Computed values

Crystal, Case, Functional, Remark, Result
H-terminated Si(110) except at the reaction site, "reaction PH3(g) → PH2* + H* (dissociative adsorption) at two bonded surface atoms (bare Si and bare Si), 1.25 nm² cell", transition-state theory on HSE06-D3(BJ)//r2SCAN+rVV10 with a CCSD(T) cluster correction, r2SCAN+rVV10 missed its lab check on barriers, "log10 of the reaction rate per free site in s⁻¹ from the gas at 1 Torr and 400 °C 3.8; log10 of the reaction rate per free site in s⁻¹ from the gas at 1 Torr and 600 °C 3.5; log10 of the reaction rate per free site in s⁻¹ from the gas at 1 Torr and 800 °C 3.3; log10 of the reaction rate per free site in s⁻¹ from the gas at 1 Torr and 1000 °C 3.2; log10 of the surface reaction rate constant in s⁻¹, starting from the adsorbed state, at 400 °C 7.5; log10 of the surface reaction rate constant in s⁻¹, starting from the adsorbed state, at 600 °C 8.7"
"silanol-terminated SiO2(101) in the α-cristobalite structure, αOH = 4.9 OH/nm² (single silanols only)", "reaction Hf-O-H* + InMe3 → Hf-O-InMe2* + CH4 (next cycle's ligand exchange; following O-H* + HfCl4 → O-HfCl3* + HCl and then O-HfCl3* + H2O → O-HfCl2(OH)* + HCl and then O-HfCl2(OH)* + H2O → O-HfCl(OH)2* + HCl and then O-HfCl(OH)2* + H2O → O-Hf(OH)3* + HCl; the grafted Hf is bonded to one O and one OH of the surface), 1.63 nm² cell", transition-state theory on r2SCAN+rVV10, this method missed its lab check on barriers, "log10 of the reaction rate per free site in s⁻¹ from the gas at 1 Torr and 100 °C 3.7; log10 of the reaction rate per free site in s⁻¹ from the gas at 1 Torr and 200 °C 2.8; log10 of the reaction rate per free site in s⁻¹ from the gas at 1 Torr and 300 °C 2.2; log10 of the reaction rate per free site in s⁻¹ from the gas at 1 Torr and 400 °C 1.8; log10 of the surface reaction rate constant in s⁻¹, starting from the adsorbed state, at 100 °C 5.0; log10 of the surface reaction rate constant in s⁻¹, starting from the adsorbed state, at 200 °C 6.5"